DFT results

When the reaction O-H* + SiH3(nBu) → O-SiH2(nBu)* + H2 (SiH3(nBu) = butylsilane) on amorphous SiO$_{2}$ with 4.1 OH/nm² (in-plane cell area 1.45 nm², pressure of the gas 10 Pa) is calculated with transition-state theory on ωB97M-V//r2SCAN+rVV10 (remark: r2SCAN+rVV10 missed its lab check on sticking probabilities; one patch of a glass that a learned potential made; the slab has a lower form), the Arrhenius activation energy of the reaction from the adsorbed state (250 °C) is 1.58 eV, the log10 of the rate constant of the reaction from the adsorbed state in s⁻¹ (250 °C) is -4.1, the log10 of the reverse rate constant in s⁻¹ (250 °C) is -14.2 and the log10 of the reaction probability per collision (250 °C) is -15.1.